DFT results

formula	space group	system	functional	result
GaN	-	substitutional Ru impurity at the Ga site, charge 0, spin 1/2, about Cs symmetry, nucleus: Ga with 4 N at 1.95 to 1.96 Å, 3.24 Å from the atom with the most spin, mean of 2 alike	DFT-HSE06	⁶⁹Ga quadrupole coupling constant 4.53 MHz; η$_{EFG}$ 0.19; site spin magnetisation (Voronoi-cell integration) 0.005 electrons; atomic s spin population ρ$_s$ (PAW sphere) 0.002 electrons; p contribution to the site's PAW-sphere spin magnetisation 0.003 electrons
beta-Ga2O3	C2/m	Cd on Ga's site, charge +1, spin 1, on the Ga site with 6 O at a mean 2.00 Å, about Cs symmetry, nucleus: Ga with 4 O at 1.82 to 1.89 Å, 3.33 Å from the atom with the most spin	r2SCAN on HSE06 geometries	⁶⁹Ga quadrupole coupling constant 21.2 MHz; site spin magnetisation (Voronoi-cell integration) -0.002 electrons